First-principles data

According to HSE12s, the Ir2Ni5Ga (110) surface [#69] (8.3 Å thick film) has a DOS near EF (about ±0.2 eV) of 0.566 states/eV per atom. At the PBEsol level, the Ta5Ru6Cu (001) surface [#71] (19.7 Å thick film) shows a DOS near EF (about ±0.2 eV) of 0.587 states/eV per atom. According to SevenNet-0 (machine-learned potential), the Ni6SnSe2 (100) surface [#107] (3.6 Å thick film) has a surface energy per unit area of 0.88 J/m^2. According to r2SCAN, a (001) film of Y3Ag8 (about 11 Å thick ({210} on the underlying cubic axes)) has a DOS near EF (about ±0.2 eV) of 0.521 states/eV per atom. At the r2SCAN level, a neutral Sn vacancy in CaLa2SnN [P4/mmm] (30-atom cell, from the pure elements) shows a formation enthalpy of 4.28 eV. At the OFR2 level, neutral H at an interstitial site in Y3Ni2Zn [#123] (supercell of 24 atoms) shows a DOS near EF (about ±0.4 eV) of 0.656 states/eV per atom. According to HSE06, the Pt3Te8 (0001) surface [#148] (7.2 Å thick film) has a work function of 4.87 eV. According to optPBE-vdW, an I substitutional on Se in MgCu2SnSe4 [#111] (1 in every 16 substituted) (remark: doubtful: it includes the strain energy of another functional's geometry) has a substitution energy of 0.13 eV. According to HSE06, the WNiSi (001) surface [#62] (13.9 Å thick film) has a work function of 4.50 eV. According to MS1, BaPbZr2O6 [Fm-3m] (remark: doubtful) has a directionally averaged hole effective mass (harmonic mean) of 1.596 m₀. At the vdW-DF-cx level, the Hf3RhAu2Al3 (10-10) surface [#189] (5.8 Å thick film) (remark: doubtful: it includes the strain energy of another functional's geometry) shows a surface energy per unit area of 2.43 J/m^2. At the r2SCAN+D3(BJ) level, the Au2AgAl (110) surface [#123] (4.4 Å thick film) shows a work function of 4.58 eV. According to LDA, Sb substituting for Te in a sheet of Mo2SSe2Te (12.5% Sb) has a calculated largest energy gap near the Fermi level of 1.099 eV and a calculated energy separation between the highest filled and lowest empty states of 0.055 eV. At the r2SCAN+SOC level, the IrCu (001) surface [#129] (14.0 Å thick film) shows a DOS near EF (about ±0.2 eV) of 1.005 states/eV per atom. At the HISS+SOC level, Zn substituting for Hg in HgWO4 [C2/c] (1 in 4) shows a calculated largest energy gap near the Fermi level of 4.512 eV and a calculated energy separation between the highest filled and lowest empty states of 4.512 eV. According to GAM, a Zr substitutional on Sr (site 1 of 2) in Sr2IrZn [#160] (1 in every 14 substituted) has a DOS near EF (about ±0.4 eV) of 0.624 states/eV per atom.